First-principles data

Calculations on copper aluminum tin sulfide (CuAlSnS4) [Imma, No. 74] with r²SCAN yield a peak center of the strongest Raman line of 381 1/cm, a percentage of the total Raman spectral area in the strongest line of 34, a scattering efficiency of the strongest Raman line of 6700 ×10⁻⁹ per cm per sr, a Raman scattering efficiency integrated over the whole spectrum of 20000 ×10⁻⁹ per cm per sr and an average electronic dielectric constant of 8.07.
Calculations on Zn5Se4S [P3m1] with r²SCAN yield a peak center of the strongest Raman line of 51 1/cm, a percentage of the total Raman spectral area in the strongest line of 13, a scattering efficiency of the strongest Raman line of 8.7 ×10⁻⁹ per cm per sr, a Raman scattering efficiency integrated over the whole spectrum of 69 ×10⁻⁹ per cm per sr and an average electronic dielectric constant of 6.12.
Calculations on sodium barium tantalum oxide (NaBa3TaO6) [R-3c, No. 167] (at T = 600 K) with r²SCAN yield a κph of 1.9 W/m·K, a phonon thermal conductivity of the isotopically pure crystal of 1.9 W/m·K, a lattice thermal conductivity κL for 100 nm grains of 1.6 W/m·K, a lattice thermal diffusivity αL of 0.80 mm²/s, a CV/V of 2.39 MJ/(m³ K) and an anharmonic linewidth/frequency (heat-capacity-weighted, %) of 6.3.
Calculations on the Hf-Au-In compound HfAuIn [F-43m, No. 216] with r²SCAN yield a powder SHG coefficient of 180 pm/V, a largest second-harmonic generation d coefficient for all-parallel polarisations of 246 pm/V, a refr. index of 4.34 and a Miller's delta of 0.032 pm/V.
Calculations on rhombohedral LaGaO3 [R-3c, No. 167] (at T = 300 K) with r²SCAN yield a κph of 3.4 W/m·K, a phonon thermal conductivity of the isotopically pure crystal of 3.4 W/m·K, a lattice thermal conductivity κL for 100 nm grains of 3.1 W/m·K, a lattice thermal diffusivity αL of 1.2 mm²/s, a CV/V of 2.84 MJ/(m³ K) and an anharmonic linewidth/frequency (heat-capacity-weighted, %) of 3.8.
Calculations on CuIn2PS2 [I-4m2] with r²SCAN yield a single-axis rms displacement u_rms (Cu, 0 K) of 0.056 Å, a single-axis rms displacement u_rms (In, 0 K) of 0.041 Å, a single-axis rms displacement u_rms (P, 0 K) of 0.049 Å and a single-axis rms displacement u_rms (S, 0 K) of 0.051 Å.
Calculations on W3Te2Se4 [P-6m2] with r²SCAN (remark: signs depend on the cell's orientation) yield a nonlinear optical coefficient d22 of 17.8 pm/V.
Calculations on LiBeBO3 [P-1, No. 2] (at T = 300 K) with r²SCAN yield a frequency below which phonons contribute 50% of κL of 104 1/cm and a frequency below which phonons contribute 90% of κL of 280 1/cm.